Relaxed structures from a DFT study of Si on Hf's site near the interface of monoclinic HfO2(001) on amorphous SiO2

They can include metastable forms and reference structures, such as a clean host or a free molecule. Learned potentials proposed many of the starting structures, and made any amorphous part.

A periodic cell (Hf49O178Si40, charge +1, net moment 1 μB), relaxed in r2SCAN:
267
Lattice="11.4649 0 0 0.1224 11.5557 0 0 0 26.6217" pbc="T T T"
O 0.523 4.102 0.035
O 2.904 8.67 0.046
O 10.476 1.843 0.094
O 7.946 8.842 0.129
O 3.441 11.343 0.076
O 6.167 4.167 0.313
O 1.226 6.756 0.27
O 2.773 2.316 0.479
O 0.601 9.318 0.504
O 7.449 0.247 0.645
O 9.646 5.31 0.553
O 5.509 7.026 0.69
Hf 5.676 11.402 0.694
Hf 3.601 6.808 0.883
Hf 10 9.028 0.98
Hf 0.771 2.245 1.186
Hf 7.763 4.506 1.266
Hf 9.12 0.795 1.407
Hf 4.733 3.181 1.351
Hf 2.406 10.128 1.506
Hf 0.131 5.606 1.591
O 3.618 4.928 1.732
Hf 6.833 7.99 1.686
O 1.183 0.335 1.769
O 8.302 2.699 1.841
O 5.838 9.712 1.906
O 10.648 7.379 2.037
O 5.495 1.451 2.357
O 10.123 10.702 2.403
O 0.886 3.795 2.49
O 7.736 6.17 2.493
O 3.25 8.366 2.524
O 10.813 1.773 2.741
O 8.61 8.67 2.739
O 3.855 10.96 2.768
O 6.267 4.029 2.852
O 1.625 6.248 2.973
O 3.538 2.808 3.147
O 10.31 5.125 3.249
O 1.223 9.771 3.241
O 8.155 0.571 3.313
O 5.829 7.535 3.484
Hf 2.639 4.556 3.62
Hf 0.19 0.04 3.657
Hf 7.151 2.304 3.705
Hf 9.468 6.969 3.725
Hf 4.804 9.308 3.739
Hf 3.976 1.038 4.015
Hf 10.87 3.377 4.142
Hf 1.687 8.022 4.059
Hf 8.662 10.302 4.11
Hf 6.263 5.674 4.217
O 1.937 0.776 4.412
O 8.886 3.079 4.539
O 4.204 5.396 4.549
O 6.642 9.993 4.459
O 11.207 7.553 4.582
O 1.422 3.449 4.897
O 5.858 1.287 5.026
O 10.547 10.542 5.046
O 8.185 5.914 5.133
O 3.527 8.127 5.138
O 11.152 1.466 5.339
O 4.354 10.649 5.337
O 6.612 3.756 5.409
O 8.949 8.36 5.404
O 1.711 5.519 5.815
O 3.599 2.038 5.88
O 1.337 8.939 5.923
O 8.273 11.287 5.938
O 10.678 4.363 6.038
O 5.903 6.563 6.091
Hf 1.591 1.753 6.289
Hf 6.27 10.932 6.297
Hf 8.495 4.043 6.385
Hf 10.858 8.534 6.376
Hf 3.852 6.292 6.459
Hf 9.911 0.387 6.708
Hf 5.31 2.715 6.725
Hf 3.094 9.623 6.746
Hf 7.67 7.317 6.803
Si 0.46 5.021 6.996
O 2.146 11.431 7.033
O 8.995 2.229 7.137
O 6.735 9.11 7.11
O 4.406 4.513 7.179
O 11.366 6.669 7.21
O 1.431 3.557 7.53
O 10.881 10.246 7.637
O 6.211 1.039 7.659
O 4.036 7.978 7.745
O 8.583 5.638 7.773
O 0.141 1.286 7.948
O 4.785 10.514 7.925
O 7.032 3.609 8.003
O 9.42 8.142 8.041
O 2.573 5.969 8.161
O 8.846 0.074 8.521
O 4.19 2.39 8.492
O 2 9.275 8.509
O 11.146 4.731 8.563
O 6.677 7.022 8.7
Hf 7.916 1.858 8.915
Hf 1.096 11.098 8.878
Hf 3.335 4.234 8.997
Hf 5.665 8.802 8.954
Hf 10.218 6.515 9.124
Hf 4.696 0.591 9.284
Hf 0.147 2.884 9.349
Hf 9.392 9.823 9.366
Hf 7.095 5.192 9.462
Hf 2.507 7.562 9.498
O 2.709 0.211 9.68
O 7.403 9.524 9.721
O 9.641 2.44 9.863
O 5.096 4.855 9.892
O 0.531 7.093 9.94
O 2.006 3.156 10.214
O 11.267 10.121 10.207
O 6.585 0.834 10.251
O 8.973 5.365 10.398
O 4.438 7.727 10.405
O 0.456 0.992 10.536
O 7.343 3.279 10.547
O 5.139 10.223 10.517
O 2.847 5.576 10.702
O 9.689 7.914 10.747
O 4.311 1.64 11.048
O 8.972 10.952 11.128
O 11.255 3.889 11.228
O 2.111 8.845 11.153
Hf 2.313 1.195 11.522
O 6.723 6.092 11.53
Hf 9.217 3.609 11.609
Hf 7.063 10.453 11.605
Hf 4.709 5.897 11.684
Hf 0.12 8.241 11.744
Hf 6.126 2.185 11.807
Hf 10.756 11.53 11.836
Hf 3.868 9.46 11.927
Hf 1.539 4.59 12.054
Hf 8.408 7.024 12.406
O 7.518 8.75 12.373
O 3.05 11.151 12.36
O 5.011 3.848 12.52
O 1.468 6.859 12.598
O 10.989 9.829 12.715
O 9.64 1.659 12.792
O 2.537 2.888 12.813
O 7.217 0.66 12.875
O 4.015 7.686 13.014
O 0.707 0.652 13.133
O 7.606 3.065 13.057
O 9.351 4.929 13.096
O 5.469 10.494 13.092
O 10.486 7.061 13.187
O 3.287 5.373 13.326
O 4.769 1.576 13.592
Si 3.982 3.083 13.555
Si 2.72 6.871 13.626
Si 8.251 1.698 13.657
O 0.463 4.761 13.672
Si 10.579 5.574 13.961
Si 5.032 0.033 14.249
O 1.602 9.824 14.266
O 8.088 6.928 14.374
Si 0.846 11.298 14.467
O 10.797 11.049 15.046
O 3.83 3.446 15.077
O 2.3 7.412 15.093
O 3.934 11.003 15.088
O 8.207 1.67 15.277
O 6.142 0.248 15.387
Si 1.598 8.807 15.549
O 8.949 9.145 15.53
O 10.394 5.38 15.557
O 1.544 0.431 15.702
Si 8.238 7.687 15.776
O 11.507 8.654 15.94
Si 10.342 9.8 15.995
Si 6.887 1.39 16.24
Si 2.909 11.13 16.319
O 5.992 2.746 16.41
O 6.773 7.857 16.408
Si 4.591 3.579 16.488
O 4.759 5.167 16.721
O 2.42 9.616 16.702
O 9.063 6.945 16.988
Si 10.268 5.874 17.093
O 10.226 10.355 17.49
O 3.439 0.341 17.567
O 3.548 2.992 17.561
O 0.187 6.571 17.561
O 4.579 7.715 17.647
O 7.193 0.794 17.709
Si 6.088 8.326 17.778
Si 4.221 6.147 17.904
O 6.322 9.913 17.852
O 2.647 5.985 18.128
O 10.018 4.719 18.245
Si 3.091 1.698 18.396
O 1.513 1.697 18.709
Si 7.029 11.085 18.716
Si 1.23 6.374 18.774
Si 10.065 10.594 19.067
O 5.032 5.643 19.21
O 6.67 7.708 19.176
O 8.468 10.693 19.371
O 10.744 0.379 19.462
O 1.364 7.73 19.624
O 3.982 1.727 19.725
Si 10.73 4.397 19.702
O 0.677 5.192 19.728
Si 0.391 1.473 19.862
O 10.758 9.379 19.893
O 5.941 11.367 19.876
O 11.031 2.845 19.992
Si 6.17 6.432 20.034
O 7.419 5.468 20.326
Si 0.737 8.925 20.484
O 1.821 10.142 20.462
Si 4.828 0.773 20.706
O 9.828 4.877 20.962
O 1.187 1.013 21.224
O 5.864 1.691 21.53
O 5.471 6.812 21.46
Si 8.352 5.019 21.566
Si 2.199 11.245 21.602
O 3.807 11.544 21.586
O 5.242 4.18 21.965
O 0.544 8.481 22.039
O 7.772 3.594 22.149
Si 6.273 2.994 22.365
Si 5.043 5.686 22.538
O 8.304 6.186 22.719
O 1.71 10.603 23.039
O 3.543 5.797 23.07
Si 0.741 9.32 23.404
O 5.991 5.822 23.848
O 6.079 2.49 23.907
Si 7.383 6.591 24.006
O 10.771 9.794 23.965
O 10.113 0.691 24.322
O 1.701 4.67 24.344
O 7.103 8.154 24.279
O 11.21 2.991 24.402
Si 3.216 5.162 24.528
O 8.271 10.403 24.514
O 3.537 1.433 24.566
O 1.318 8.37 24.588
O 10.702 5.513 24.76
Si 9.802 10.756 24.803
Si 4.817 2.43 24.885
O 4.139 3.887 24.948
Si 0.32 4.362 25.046
Si 11.07 1.615 25.187
O 8.132 6.02 25.339
Si 7.268 9.403 25.308
O 1.114 1.084 25.655
O 3.446 6.233 25.664
O 5.937 10.188 25.742
Si 9.678 6.212 25.788
Si 2.751 1.108 25.947
O 10.151 7.715 26.034
Si 1.396 8.22 26.186
O 5.222 1.823 26.361
O 9.974 10.768 26.426

A periodic cell (Hf49O178Si40, charge +2), relaxed in r2SCAN:
267
Lattice="11.4649 0 0 0.1224 11.5557 0 0 0 26.6217" pbc="T T T"
O 0.527 4.077 0.022
O 10.485 1.824 0.086
O 2.908 8.63 0.075
O 7.948 8.822 0.102
O 3.441 11.307 0.075
O 1.205 6.736 0.241
O 6.176 4.128 0.318
O 2.791 2.278 0.494
O 9.647 5.313 0.548
O 0.61 9.305 0.494
O 7.464 0.231 0.648
O 5.478 6.969 0.737
Hf 5.688 11.395 0.661
Hf 3.563 6.742 0.906
Hf 10.016 9.022 0.978
Hf 0.788 2.217 1.169
Hf 7.768 4.483 1.262
Hf 9.135 0.783 1.401
Hf 4.731 3.156 1.361
Hf 2.41 10.088 1.515
Hf 0.127 5.581 1.567
Hf 6.815 7.992 1.642
O 3.612 4.872 1.746
O 1.187 0.29 1.774
O 8.321 2.688 1.847
O 5.829 9.704 1.881
O 10.711 7.411 2.141
O 5.502 1.435 2.366
O 10.121 10.685 2.413
O 0.889 3.787 2.466
O 7.749 6.172 2.479
O 3.27 8.329 2.555
O 10.842 1.739 2.727
O 8.594 8.66 2.706
O 3.848 10.937 2.776
O 6.292 4.029 2.857
O 1.653 6.225 2.888
O 3.546 2.795 3.183
O 10.275 5.076 3.18
O 8.173 0.58 3.313
O 1.199 9.679 3.253
O 5.867 7.555 3.494
Hf 9.394 6.916 3.647
Hf 7.163 2.305 3.708
Hf 2.601 4.51 3.667
Hf 4.833 9.326 3.736
Hf 0.358 11.55 3.654
Hf 3.973 1.018 4.025
Hf 10.91 3.323 4.102
Hf 1.789 7.929 4.056
Hf 8.655 10.305 4.08
Hf 6.221 5.683 4.209
O 1.951 0.701 4.42
O 6.652 10.031 4.441
O 4.204 5.398 4.535
O 8.9 3.077 4.575
O 11.198 7.114 4.823
O 1.36 3.407 4.91
O 5.867 1.304 5.035
O 8.159 5.935 5.128
O 3.561 8.194 5.129
O 10.556 10.498 5.063
O 11.122 1.46 5.329
O 8.985 8.37 5.332
O 4.371 10.675 5.34
O 6.61 3.775 5.419
O 1.822 5.977 5.544
O 3.6 2.016 5.908
O 10.706 4.653 5.887
O 1.284 8.911 5.886
O 8.284 11.3 5.93
Si 0.221 5.959 5.967
O 5.898 6.567 6.1
Hf 1.584 1.808 6.284
Hf 6.269 10.978 6.291
Hf 8.465 4.105 6.352
Hf 10.773 8.746 6.381
Hf 3.834 6.327 6.455
Hf 9.886 0.464 6.707
Hf 5.298 2.741 6.733
Hf 3.063 9.659 6.711
Hf 7.66 7.354 6.785
O 2.105 11.437 7.024
O 4.341 4.508 7.146
O 6.716 9.136 7.075
O 9.054 2.333 7.171
O 11.313 6.809 7.3
O 6.243 1.071 7.66
O 4.021 8.028 7.726
O 10.846 10.308 7.664
O 8.643 5.684 7.771
O 0.059 1.231 7.946
O 1.655 3.214 7.862
O 4.769 10.561 7.915
O 7.034 3.67 7.992
O 9.362 8.241 8.019
O 2.598 5.995 8.137
O 8.829 0.152 8.529
O 1.989 9.3 8.494
O 4.297 2.45 8.568
O 6.676 7.071 8.672
Hf 7.917 1.924 8.917
Hf 3.224 4.219 8.948
Hf 5.641 8.85 8.931
Hf 1.117 11.093 8.878
Hf 10.155 6.621 9.184
Hf 4.694 0.62 9.291
Hf 0.248 2.727 9.33
O 11.205 4.731 9.43
Hf 7.016 5.245 9.438
Hf 9.363 9.897 9.374
Hf 2.498 7.563 9.466
O 2.681 0.295 9.678
O 7.376 9.601 9.688
O 9.659 2.515 9.917
O 5.047 4.903 9.877
O 0.493 7.238 9.907
O 11.256 10.191 10.219
O 6.584 0.887 10.254
O 1.957 3.206 10.446
O 8.846 5.481 10.425
O 4.434 7.764 10.388
O 7.303 3.331 10.55
O 5.117 10.261 10.509
O 0.448 1.048 10.58
O 2.795 5.652 10.675
O 9.653 7.987 10.707
O 11.177 4.466 10.899
O 4.296 1.609 11.099
O 8.956 10.988 11.141
O 2.114 8.826 11.176
O 6.657 6.134 11.529
Hf 2.315 1.202 11.594
Hf 9.077 3.67 11.58
Hf 7.036 10.495 11.595
Hf 4.687 5.918 11.655
Hf 0.134 8.261 11.746
Hf 6.09 2.189 11.822
Hf 3.879 9.453 11.927
Hf 10.738 11.54 11.862
Hf 1.654 4.614 12.073
O 7.457 8.776 12.322
Hf 8.355 7.053 12.37
O 3.023 11.12 12.362
O 4.975 3.861 12.521
O 1.419 6.857 12.691
O 10.959 9.829 12.721
O 9.63 1.732 12.764
O 7.219 0.678 12.878
O 2.545 2.868 12.918
O 7.566 3.079 13.048
O 4.012 7.675 13.013
O 9.171 4.981 13.08
O 10.449 7.026 13.087
O 5.462 10.517 13.094
O 0.698 0.658 13.151
O 0.188 4.53 13.342
O 3.227 5.378 13.335
O 4.799 1.587 13.63
Si 4.005 3.081 13.607
Si 8.249 1.726 13.65
Si 2.715 6.903 13.659
Si 10.494 5.543 13.852
Si 5.056 0.034 14.279
O 8.065 6.987 14.335
O 1.598 9.839 14.285
Si 0.851 11.315 14.496
O 3.888 3.502 15.111
O 2.333 7.444 15.129
O 3.946 11.015 15.102
O 10.8 11.066 15.059
O 8.221 1.696 15.267
O 6.175 0.246 15.404
O 10.528 5.387 15.456
O 8.959 9.155 15.532
Si 1.606 8.833 15.58
O 1.562 0.457 15.713
Si 8.247 7.697 15.759
O 11.514 8.672 15.953
Si 10.344 9.814 16.01
Si 6.918 1.396 16.255
Si 2.926 11.157 16.339
O 6.028 2.752 16.431
O 6.802 7.85 16.432
Si 4.643 3.607 16.529
O 2.423 9.649 16.727
O 4.826 5.192 16.76
O 9.101 6.887 16.897
Si 10.329 5.851 17.015
O 0.22 6.572 17.512
O 10.22 10.365 17.502
O 3.474 0.374 17.569
O 3.587 3.021 17.587
O 7.237 0.799 17.717
O 4.6 7.743 17.653
Si 6.114 8.338 17.794
Si 4.24 6.177 17.918
O 6.365 9.923 17.851
O 2.662 6.003 18.09
O 10.074 4.689 18.158
Si 3.119 1.723 18.413
O 1.539 1.709 18.706
Si 1.246 6.382 18.744
Si 7.057 11.094 18.729
Si 10.08 10.602 19.083
O 6.683 7.72 19.197
O 5.004 5.683 19.251
O 8.487 10.706 19.401
O 10.774 0.38 19.461
Si 10.746 4.393 19.647
O 1.371 7.736 19.598
O 4 1.74 19.746
O 0.688 5.197 19.688
Si 0.415 1.479 19.858
O 10.772 9.38 19.897
O 5.949 11.373 19.868
O 11.048 2.849 19.97
Si 6.172 6.447 20.055
O 7.405 5.455 20.312
Si 0.754 8.924 20.477
O 1.836 10.142 20.459
Si 4.844 0.772 20.715
O 9.823 4.882 20.889
O 1.21 1.019 21.22
O 5.885 1.678 21.543
Si 8.362 5.008 21.534
O 5.499 6.819 21.494
Si 2.213 11.245 21.599
O 3.822 11.538 21.589
O 5.26 4.172 21.969
O 0.57 8.472 22.031
O 7.793 3.584 22.134
Si 6.295 2.987 22.366
Si 5.06 5.675 22.549
O 8.321 6.17 22.696
O 1.715 10.605 23.035
O 3.56 5.786 23.082
Si 0.763 9.31 23.396
O 6.099 2.487 23.912
O 6.011 5.8 23.858
Si 7.4 6.58 23.979
O 10.791 9.761 23.978
O 7.118 8.145 24.247
O 10.139 0.665 24.316
O 1.711 4.646 24.333
O 11.209 2.977 24.391
Si 3.224 5.138 24.529
O 8.29 10.395 24.502
O 3.553 1.408 24.566
O 1.353 8.366 24.58
O 10.715 5.505 24.754
Si 9.822 10.734 24.799
Si 4.831 2.412 24.881
O 4.143 3.863 24.956
Si 0.328 4.345 25.032
Si 11.082 1.603 25.177
O 8.146 6.024 25.321
Si 7.28 9.39 25.277
O 1.127 1.084 25.665
O 3.441 6.196 25.681
O 5.953 10.179 25.719
Si 9.686 6.201 25.777
Si 2.769 1.079 25.946
O 10.171 7.692 26.071
Si 1.406 8.203 26.175
O 5.23 1.798 26.359
O 9.98 10.749 26.429

A periodic cell (Hf49O178Si40), relaxed in r2SCAN:
267
Lattice="11.4649 0 0 0.1224 11.5557 0 0 0 26.6217" pbc="T T T"
O 0.523 4.089 0.021
O 10.488 1.835 0.089
O 2.899 8.641 0.077
O 7.941 8.831 0.099
O 3.448 11.322 0.072
O 1.185 6.748 0.219
O 6.21 4.146 0.322
O 2.79 2.295 0.494
O 9.644 5.33 0.522
O 0.604 9.323 0.494
O 7.465 0.244 0.644
O 5.451 6.998 0.737
Hf 5.685 11.414 0.707
Hf 3.541 6.753 0.943
Hf 10.012 9.03 0.989
Hf 0.79 2.225 1.181
Hf 7.797 4.485 1.282
Hf 9.135 0.786 1.413
Hf 4.764 3.171 1.383
Hf 2.418 10.103 1.524
Hf 0.13 5.59 1.572
Hf 6.811 7.989 1.65
O 3.636 4.873 1.74
O 1.199 0.306 1.768
O 8.342 2.688 1.852
O 5.853 9.715 1.888
O 10.708 7.413 2.115
O 5.513 1.434 2.357
O 10.126 10.686 2.403
O 0.902 3.797 2.466
O 7.751 6.179 2.473
O 3.287 8.347 2.547
O 10.851 1.743 2.724
O 8.6 8.66 2.697
O 1.692 6.242 2.845
O 3.872 10.948 2.763
O 6.307 4.022 2.862
O 10.267 5.074 3.14
O 3.571 2.807 3.189
O 1.211 9.692 3.238
O 8.179 0.582 3.309
O 5.87 7.558 3.487
Hf 0.249 0.014 3.674
Hf 7.188 2.314 3.737
Hf 2.614 4.517 3.677
Hf 9.402 6.923 3.655
Hf 4.846 9.338 3.751
Hf 3.979 1.026 4.051
Hf 10.925 3.331 4.115
Hf 1.808 7.946 4.06
Hf 8.667 10.309 4.094
Hf 6.24 5.689 4.228
O 1.967 0.7 4.414
O 6.666 10.02 4.444
O 4.223 5.399 4.524
O 8.919 3.081 4.575
O 11.234 7.128 4.765
O 1.379 3.413 4.904
O 5.89 1.311 5.029
O 10.573 10.518 5.047
O 8.178 5.944 5.118
O 3.578 8.207 5.12
O 11.134 1.478 5.323
O 9.007 8.379 5.31
O 4.388 10.689 5.339
O 6.64 3.782 5.424
O 1.848 5.984 5.505
O 10.714 4.696 5.813
O 3.623 2.011 5.913
Si 0.246 5.978 5.931
O 1.3 8.938 5.854
O 8.3 11.295 5.918
O 5.91 6.585 6.085
Hf 1.591 1.832 6.336
Hf 6.287 10.97 6.31
Hf 8.487 4.095 6.39
Hf 10.786 8.762 6.38
Hf 3.853 6.322 6.466
Hf 9.908 0.471 6.736
Hf 3.062 9.671 6.737
Hf 5.324 2.74 6.751
Hf 7.678 7.356 6.807
O 2.12 11.457 7.037
O 4.383 4.51 7.13
O 6.741 9.141 7.093
O 9.033 2.303 7.157
O 11.363 6.881 7.225
O 6.25 1.044 7.653
O 4.031 8.028 7.714
O 10.875 10.311 7.651
O 1.756 3.19 7.844
O 8.594 5.69 7.751
O 4.782 10.544 7.919
O 0.055 1.278 7.951
O 7.059 3.651 8.001
O 9.384 8.211 7.99
O 2.623 5.987 8.125
O 8.815 0.089 8.514
O 1.974 9.294 8.476
O 4.36 2.449 8.577
O 10.986 4.646 8.728
O 6.669 7.049 8.672
Hf 7.933 1.889 8.944
Hf 5.645 8.825 8.945
Hf 1.104 11.144 8.894
Hf 3.251 4.202 8.96
Hf 10.256 6.432 9.096
Hf 4.717 0.609 9.303
Hf 0.184 2.93 9.352
Hf 9.369 9.826 9.379
Hf 7.064 5.223 9.486
Hf 2.492 7.555 9.462
O 2.725 0.254 9.676
O 7.383 9.536 9.724
O 9.636 2.384 9.927
O 5.085 4.893 9.88
O 0.527 7.11 9.919
O 11.253 10.139 10.191
O 6.605 0.85 10.264
O 2.027 3.193 10.381
O 4.424 7.745 10.377
O 0.482 0.984 10.546
O 8.933 5.415 10.456
O 5.135 10.24 10.517
O 7.331 3.305 10.551
O 2.808 5.611 10.677
O 9.682 7.936 10.729
O 4.325 1.609 11.098
O 2.1 8.877 11.112
O 8.963 10.954 11.138
O 11.255 3.852 11.311
Hf 2.312 1.225 11.548
O 6.69 6.13 11.521
Hf 9.232 3.621 11.613
Hf 4.681 5.912 11.642
Hf 7.056 10.458 11.616
Hf 0.109 8.271 11.711
Hf 10.627 0.005 11.822
Hf 6.133 2.202 11.812
Hf 3.841 9.482 11.907
Hf 1.557 4.582 12.065
Hf 8.415 7.022 12.364
O 7.527 8.756 12.369
O 3.035 11.162 12.382
O 5 3.853 12.513
O 1.452 6.914 12.59
O 11.003 9.861 12.706
O 9.639 1.653 12.823
O 7.21 0.664 12.893
O 2.537 2.878 12.895
O 3.997 7.73 13.005
O 0.692 0.675 13.145
O 7.606 3.071 13.07
O 9.355 4.933 13.117
O 5.463 10.501 13.1
O 10.473 7.08 13.168
O 3.278 5.41 13.3
O 4.786 1.589 13.639
Si 4 3.088 13.572
Si 2.706 6.905 13.604
Si 8.247 1.701 13.666
O 0.485 4.806 13.696
Si 10.588 5.599 13.952
Si 5.034 0.034 14.259
O 1.592 9.837 14.271
O 8.068 6.932 14.353
Si 0.828 11.307 14.463
O 3.889 3.524 15.079
O 2.297 7.421 15.088
O 3.932 11.007 15.101
O 10.785 11.051 15.059
O 8.2 1.671 15.291
O 6.138 0.233 15.413
Si 1.585 8.809 15.54
O 8.931 9.145 15.527
O 10.398 5.421 15.555
O 1.53 0.436 15.705
Si 8.209 7.688 15.75
O 11.493 8.647 15.927
Si 10.328 9.792 15.986
Si 6.888 1.38 16.251
Si 2.892 11.128 16.314
O 6.744 7.874 16.391
O 5.998 2.735 16.452
Si 4.611 3.59 16.506
O 2.397 9.616 16.705
O 4.797 5.167 16.792
O 9.014 6.944 16.983
Si 10.238 5.897 17.084
O 3.533 2.989 17.539
O 10.211 10.331 17.492
O 3.414 0.332 17.575
O 0.131 6.617 17.596
O 7.207 0.785 17.722
O 4.558 7.724 17.653
Si 6.072 8.326 17.77
Si 4.19 6.162 17.923
O 6.311 9.911 17.871
O 2.607 5.995 18.086
O 10.001 4.721 18.223
Si 3.076 1.701 18.381
O 1.499 1.716 18.702
Si 7.029 11.081 18.726
Si 1.206 6.383 18.769
Si 10.06 10.583 19.064
O 6.651 7.696 19.167
O 4.939 5.687 19.277
O 10.738 0.373 19.45
O 8.465 10.679 19.386
O 1.374 7.722 19.642
O 3.973 1.736 19.71
Si 10.71 4.398 19.677
O 0.662 5.186 19.713
Si 0.375 1.479 19.848
O 10.762 9.376 19.897
O 5.942 11.378 19.886
O 11.002 2.845 19.977
Si 6.135 6.443 20.047
O 7.372 5.451 20.305
Si 0.742 8.927 20.486
O 1.821 10.148 20.458
Si 4.819 0.79 20.697
O 9.801 4.887 20.931
O 1.172 1.022 21.211
O 5.845 1.719 21.52
Si 8.326 5.029 21.539
O 5.484 6.838 21.492
O 3.674 0.008 21.578
Si 2.189 11.26 21.593
O 5.23 4.201 21.986
O 0.554 8.487 22.042
O 7.76 3.607 22.143
Si 6.261 3.01 22.369
Si 5.04 5.708 22.563
O 8.284 6.213 22.673
O 1.7 10.624 23.031
O 3.545 5.829 23.1
Si 0.748 9.331 23.404
O 6.083 2.487 23.904
O 5.999 5.835 23.863
Si 7.387 6.623 23.976
O 10.772 9.783 23.966
O 7.096 8.185 24.242
O 10.136 0.682 24.318
O 1.711 4.646 24.332
O 11.205 2.989 24.394
Si 3.216 5.16 24.547
O 8.278 10.418 24.503
O 3.547 1.43 24.571
O 1.347 8.395 24.582
O 10.719 5.521 24.74
Si 9.81 10.753 24.805
Si 4.825 2.429 24.892
O 4.154 3.889 24.937
Si 0.325 4.358 25.035
Si 11.083 1.614 25.186
O 8.155 6.059 25.291
Si 7.265 9.42 25.293
O 1.128 1.09 25.655
O 3.425 6.207 25.703
O 5.942 10.209 25.73
Si 9.691 6.228 25.762
Si 2.769 1.095 25.956
O 10.168 7.722 26.044
Si 1.397 8.221 26.181
O 5.232 1.824 26.363
O 9.978 10.76 26.426
